According to EV93, a 2D form of MnBr₂ (P6₃mc) (2-layer stack) has an electron affinity of 3.79 eV.
At the r2SCAN+D3(BJ) level, a 2D form of HfPt₃Se₈ (C2/m) (2-layer stack) shows an electron affinity of 4.85 eV.
According to HISS, a (001)-oriented surface of LiCaAs (Pnma) (15.7 Å thick film) has an electron affinity of 1.56 eV.
At the optB86b-vdW level, a 2D form of GeP (R-3m) (4-layer stack) shows an electron affinity of 4.95 eV.
At the HSE06 level, the (100) surface of Ga5P4Sb (I-4) (17.6 Å film) shows an electron affinity of 3.29 eV.
According to r2SCAN, a (11-20)-oriented surface of In₅N₃P₂ (R3m) (5.6 Å thick film) has an electron affinity of 4.53 eV.
At the rVV10 level, a 2D form of TeAsI (P2₁/m) (1 monolayer) shows an electron affinity of 4.48 eV.
According to r2SCAN, a (100)-oriented surface of tetragonal CsAuBr₃ perovskite (I4/mmm) (3.8 Å thick film) has an electron affinity of 5.16 eV.
At the rVV10 level, a sheet of Sn2TeS6 (P-31m) (2 layers) shows an electron affinity of 5.33 eV.
According to r2SCAN+rVV10, the (010) surface of BeZnSe2 (Pmn21) (7.6 Å film) has an electron affinity of 2.86 eV.
According to HSE06, the (001) surface of Sr2La2O5 (Cmce) (10.2 Å film) has an electron affinity of 1.07 eV.
According to LDA, a sheet of Sn3Se2S4 has an electron affinity of 5.38 eV.